Calculated properties

formula & case & functional & remark & result \\
\hline
α-cristobalite SiO2(101) with 4.9 single silanols per nm² & reaction Hf-O-H* + InMe3 → Hf-O-InMe2* + CH4 (next cycle's ligand exchange; following O-H* + HfCl4 → O-HfCl3* + HCl and then O-HfCl3* + H2O → O-HfCl2(OH)* + HCl and then O-HfCl2(OH)* + H2O → O-HfCl(OH)2* + HCl and then O-HfCl(OH)2* + H2O → O-Hf(OH)3* + HCl; the grafted Hf is bonded to one O and one OH of the surface), 1.63 nm² cell & r2SCAN+rVV10 & - & net Bader charge of the reacting O atom at the saddle point -1.28 e; net Bader charge of the reacting H atom at the saddle point 0.50 e; net Bader charge of the reacting In atom at the saddle point 1.36 e; net Bader charge of the reacting C atom at the saddle point -0.45 e \\
amorphous Al$_2$O$_3$ surface with an OH density of 7.2 nm⁻² & reaction HfCl4 → HfCl3* + Cl*, 1.11 nm² cell & r2SCAN+rVV10 & one patch of a glass that a learned potential made; other bonds change too; the slab has a lower form & net Bader charge of the reacting O atom at the TS -1.51 e; net Bader charge of the reacting Al atom at the TS 2.58 e; net Bader charge of the reacting Hf atom at the TS 2.60 e; net Bader charge of the reacting Cl atom at the TS -0.83 e \\